DFT results

- monoclinic W-Mo compound WMo5 [P2/m]: MACE-MPA-0 (machine-learned potential) volume per atom 15.7 Å^3/atom
- monoclinic SnGeS4 [P2/m]: PBE+D3(BJ) E_form -0.42 eV atom⁻¹
- tetragonal SnGeTe2 [P4/mmm], (110) facet, t_film = 15.3 Å: DFT (PBEsol) γ_surf 0.24 J m⁻²
- rhombohedral In-Pb compound InPb [R-3m], (11-20) facet, t_film = 10.5 Å: RPBE (remark: doubtful: it includes the strain energy of another functional's geometry) γ_surf 0.29 J m⁻²
- Al8Te4SeS3, sheet: DFT (PBEsol) (remark: doubtful: the cell and its end members may not have kept one structure) mixing energy relative to isostructural Al2TeSe and Al2TeS sheets -0.609 meV per atom
- monoclinic AlB3N2P2 [Cm], (010) facet, t_film = 6.1 Å: DFT (PBEsol) ionization potential (IP) 4.81 eV
- monoclinic AlGaInBSb4 [Cm], (010) facet, t_film = 8.5 Å: DFT-LDA electron affinity 4.18 eV
- BaCd2P2 [C2/m]: PBEsol+D3 volume per atom 24.2 Å^3/atom
- trigonal SnGe3 (tin germanide) [P3m1], (11-20) facet, 4.2 Å film with H-terminated surfaces: DFT (PBEsol) calculated direct band gap 2.757 eV
- trigonal Ga2SeS [P3m1], isolated sheet, 4-layer slab: PBE+D3(BJ) average electron effective mass 0.18 m_0
- KH [Fm-3m], (001) surface, 11.2 Å film: PET-OMat-S+D3(BJ) (machine-learned potential) γ_surf 0.23 J m⁻²
- orthorhombic ZrTi3O8 (zirconium titanium oxide) [C222], V_Ti^0 defect (site 2 of 2), 36-atom cell, chemical potentials of the pure elements: DFT (r2SCAN) (remark: doubtful: it includes the strain energy of another functional's geometry) defect formation enthalpy ΔHf 16.52 eV